Calculated properties

Ag2TlBiCl6 in #146, (0001)-plane biaxial strain: +2% | DFT (r2SCAN) | lowest Γ-point phonon frequency excluding acoustic modes (imaginary reported as negative) 33.33 cm^-1 | average ε_∞ 3.931 | mean long-wavelength refractive index 1.983 | birefringence Δn (n_e − n_o) -0.065
FePd in I41/amd, +1% biaxial strain in the (001) plane | DFT (PBEsol) | lowest Γ-point phonon frequency excluding acoustic modes (imaginary reported as negative) 166.9 cm^-1
Ca2HgP2 in #139 | SOGGA | mean atomic volume 26.0 Å3/atom
KYSeS in #12 | DFT (r2SCAN) | mean atomic volume 27.8 Å3/atom
Hf2TiN2 in #166 | PET-MAD-S 1.6 (machine-learned potential) (remark: without LO-TO splitting) | highest optical phonon frequency at Γ 540 cm^-1
KAu2PSe4 in #23, external pressure of 1.5 GPa | PET-OMat-S (machine-learned potential) | lowest Γ-point phonon frequency excluding acoustic modes (imaginary reported as negative) 12.85 cm^-1
SrPdH4 in #71, sheared by +3% between the [001] and [100] axes | vdW-DF2 | energy relative to the unstrained structure 0.099 meV per atom | σ_shear 0.081 GPa
CsRbS in #131 | DFT (r2SCAN) | theoretical E_gap 2.12 eV
Ag2ZnSiS4 in #7, -3% axial strain in the [001] direction | DFT (PBEsol) (remark: without LO-TO splitting) | highest optical phonon frequency at Γ 514 cm^-1
LiCd2AlSe4 in #82, external pressure of 2 GPa | GW (G₀W₀@r2SCAN) | theoretical smallest valence-to-conduction band gap at the same k-point 3.189 eV
MoP2 in #12, (001)-plane biaxial strain: -1.5% | AM05 | N(E) within ~0.2 eV of E_F 0.220 states/eV per atom
ordered Hg0.75Zn0.25Te in #38 | BEEF-vdW | heat of formation -0.13 eV per atom
Ga2TeSSe in #9 | DFT (r2SCAN) (remark: doubtful) | average electron effective mass 0.59 m_e
MgAgInTe3 in #8 | PET-OMat-S (machine-learned potential) (remark: without LO-TO splitting) | highest optical phonon frequency at Γ 244 cm^-1
Mg2Al2S2Se3 in P-3m1 | MGGAC | hole effective mass (harmonic mean over directions) 0.656 m_e
ordered Mg3In0.5Al0.5 in #38 | hybrid DFT (HSE06) (remark: doubtful) | N(E) within ~0.2 eV of E_F 0.403 states/eV per atom